{"compound": "Cd2Ta2O7", "space_group": "C2/m", "method": "HSE06", "mass density [g/cm3]": 6.721, "average nearest-neighbor distance ⟨d_NN⟩ [Å]": 1.932, "a-axis lattice constant [Å]": 6.689, "cell parameter along the b axis [Å]": 9.541, "unit-cell parameter c [Å]": 5.497, "angle β between the conventional lattice vectors a and c [degrees]": 100.2}
{"compound": "CoAg6", "space_group": "R-3m", "method": "PBEsol", "mass density [g/cm3]": 10.50, "average nearest-neighbor distance ⟨d_NN⟩ [Å]": 2.693, "a-axis lattice constant [Å]": 4.486, "unit-cell parameter c [Å]": 19.22, "average Co-site bond length (8 nearest neighbors) [Å]": 2.725}
{"compound": "CaMgCd2Al2", "space_group": "P-3m1", "method": "r2SCAN", "mass density [g/cm3]": 4.247, "average nearest-neighbor distance ⟨d_NN⟩ [Å]": 2.863, "a-axis lattice constant [Å]": 4.652, "unit-cell parameter c [Å]": 7.161, "average Cd-site bond length (3 nearest neighbors) [Å]": 2.686}
{"compound": "Mg3Hg3S2Te4", "space_group": "P3m1", "method": "r2SCAN", "mass density [g/cm3]": 5.571, "average nearest-neighbor distance ⟨d_NN⟩ [Å]": 2.661, "a-axis lattice constant [Å]": 4.447, "unit-cell parameter c [Å]": 21.74, "average Mg-site bond length (4 nearest neighbors) [Å]": 2.703}
{"compound": "Ag2CoAl3", "space_group": "P3m1", "method": "PBEsol", "mass density [g/cm3]": 6.558, "average nearest-neighbor distance ⟨d_NN⟩ [Å]": 2.629, "a-axis lattice constant [Å]": 2.847, "unit-cell parameter c [Å]": 12.83, "average Co-site bond length (12 nearest neighbors) [Å]": 2.694}
{"compound": "K2SBr3F3", "space_group": "Fmm2", "method": "r2SCAN", "mass density [g/cm3]": 2.908, "average nearest-neighbor distance ⟨d_NN⟩ [Å]": 2.377, "a-axis lattice constant [Å]": 8.928, "cell parameter along the b axis [Å]": 9.897, "unit-cell parameter c [Å]": 10.52, "d_avg (F site to first-shell neighbours) [Å]": 1.737}
{"compound": "MoFeGaC", "space_group": "P-3m1", "method": "r2SCAN", "mass density [g/cm3]": 8.159, "average nearest-neighbor distance ⟨d_NN⟩ [Å]": 2.173, "a-axis lattice constant [Å]": 2.948, "unit-cell parameter c [Å]": 12.63, "average Fe-site bond length (3 nearest neighbors) [Å]": 1.948}
{"compound": "CoNi12Li3", "space_group": "P4/mmm", "method": "r2SCAN", "mass density [g/cm3]": 7.722, "average nearest-neighbor distance ⟨d_NN⟩ [Å]": 2.451, "a-axis lattice constant [Å]": 3.485, "unit-cell parameter c [Å]": 13.89, "average Li-site bond length (12 nearest neighbors) [Å]": 2.464}
{"compound": "NbMoSeTe3", "space_group": "P-6m2", "method": "r²SCAN+rVV10", "mass density [g/cm3]": 7.166, "average nearest-neighbor distance ⟨d_NN⟩ [Å]": 2.713, "a-axis lattice constant [Å]": 3.559, "unit-cell parameter c [Å]": 27.48, "average Nb-site bond length (6 nearest neighbors) [Å]": 2.702}
{"compound": "Ba6HfTi3O14", "space_group": "Amm2", "method": "r2SCAN", "mass density [g/cm3]": 6.477, "average nearest-neighbor distance ⟨d_NN⟩ [Å]": 2.184, "a-axis lattice constant [Å]": 5.721, "cell parameter along the b axis [Å]": 5.721, "unit-cell parameter c [Å]": 21.46, "average Ti-site bond length (6 nearest neighbors) [Å]": 2.001}
{"compound": "Zr6SiAs2", "space_group": "P-62m", "method": "r2SCAN", "mass density [g/cm3]": 6.742, "average nearest-neighbor distance ⟨d_NN⟩ [Å]": 2.783, "a-axis lattice constant [Å]": 7.300, "unit-cell parameter c [Å]": 3.871, "average As-site bond length (9 nearest neighbors) [Å]": 2.890}
{"compound": "Zr3PtPdNiAl3", "space_group": "P-62c", "method": "r2SCAN", "mass density [g/cm3]": 7.720, "average nearest-neighbor distance ⟨d_NN⟩ [Å]": 2.638, "a-axis lattice constant [Å]": 7.075, "unit-cell parameter c [Å]": 7.094}
{"compound": "KLiTlBi", "space_group": "R3m", "method": "PBEsol", "mass density [g/cm3]": 5.869, "average nearest-neighbor distance ⟨d_NN⟩ [Å]": 3.099, "a-axis lattice constant [Å]": 4.834, "unit-cell parameter c [Å]": 19.27, "average Bi-site bond length (3 nearest neighbors) [Å]": 2.796}
{"compound": "Ca6In2O", "space_group": "Fm-3m", "system": "+1% (110) biaxial strain", "method": "r2SCAN", "mass density [g/cm3]": 3.226, "average nearest-neighbor distance ⟨d_NN⟩ [Å]": 2.659, "distance from calcium to the closest atom in its first coordination shell [Å]": 2.414, "largest Ca–ligand distance in the first coordination shell [Å]": 2.426, "perpendicular strain ε_⊥ along the (110) normal [%]": -0.558}
{"compound": "MnPt7", "space_group": "I4/mmm", "system": "+0.75% uniaxial strain along [001]", "method": "PBEsol", "mass density [g/cm3]": 19.87, "average lateral strain [%]": -0.280}
{"compound": "BaCdNH", "space_group": "P6_3mc", "method": "r2SCAN", "mass density [g/cm3]": 5.804, "average nearest-neighbor distance ⟨d_NN⟩ [Å]": 2.186, "a-axis lattice constant [Å]": 3.838, "unit-cell parameter c [Å]": 11.88}
{"compound": "B7N2P5", "space_group": "I-4m2", "method": "r2SCAN", "mass density [g/cm3]": 3.081, "average nearest-neighbor distance ⟨d_NN⟩ [Å]": 1.840, "a-axis lattice constant [Å]": 3.047, "unit-cell parameter c [Å]": 30.02, "average B-site bond length (4 nearest neighbors) [Å]": 1.866}
{"compound": "Li2CdGeS3Te", "space_group": "Cm", "method": "HSE06", "mass density [g/cm3]": 3.758, "average nearest-neighbor distance ⟨d_NN⟩ [Å]": 2.360, "a-axis lattice constant [Å]": 8.199, "cell parameter along the b axis [Å]": 7.983, "unit-cell parameter c [Å]": 6.936, "angle β between the conventional lattice vectors a and c [degrees]": 124.6}
{"compound": "Al2B5N4P3", "space_group": "R3m", "method": "r²SCAN+rVV10", "mass density [g/cm3]": 3.139, "average nearest-neighbor distance ⟨d_NN⟩ [Å]": 1.740, "a-axis lattice constant [Å]": 2.838, "unit-cell parameter c [Å]": 58.48, "d_avg (P site to first-shell neighbours) [Å]": 1.930}
{"compound": "2H-copper gallium oxide", "space_group": "P6_3/mmc", "method": "PBEsol", "mass density [g/cm3]": 6.271, "average nearest-neighbor distance ⟨d_NN⟩ [Å]": 1.882, "a-axis lattice constant [Å]": 2.974, "unit-cell parameter c [Å]": 11.43, "average Cu-site bond length (2 nearest neighbors) [Å]": 1.845, "measured": "CuGaO2 (R-3m): density 6.034 g/cm³ (X-ray)"}
{"compound": "La2S2Te", "space_group": "Immm", "method": "r2SCAN", "mass density [g/cm3]": 4.320, "average nearest-neighbor distance ⟨d_NN⟩ [Å]": 2.944, "a-axis lattice constant [Å]": 4.508, "cell parameter along the b axis [Å]": 5.521, "unit-cell parameter c [Å]": 14.51, "average La-site bond length (6 nearest neighbors) [Å]": 2.999}
{"compound": "Zn3Sn2Se2Te3", "space_group": "C2/m", "method": "PBEsol", "mass density [g/cm3]": 6.683, "average nearest-neighbor distance ⟨d_NN⟩ [Å]": 2.691, "a-axis lattice constant [Å]": 13.54, "cell parameter along the b axis [Å]": 4.117, "unit-cell parameter c [Å]": 10.19, "angle β between the conventional lattice vectors a and c [degrees]": 121.5}
{"compound": "MgHg4Zn2S7", "space_group": "Imm2", "method": "r2SCAN", "mass density [g/cm3]": 5.944, "average nearest-neighbor distance ⟨d_NN⟩ [Å]": 2.457, "a-axis lattice constant [Å]": 4.031, "cell parameter along the b axis [Å]": 4.035, "unit-cell parameter c [Å]": 40.60, "average S-site bond length (4 nearest neighbors) [Å]": 2.487}
{"compound": "Ti3VC2P2", "space_group": "P-6m2", "system": "P-6m2 ordering, 20% unlike pairs", "method": "r2SCAN", "mass density [g/cm3]": 4.791, "average nearest-neighbor distance ⟨d_NN⟩ [Å]": 2.222, "a-axis lattice constant [Å]": 3.153, "unit-cell parameter c [Å]": 22.58}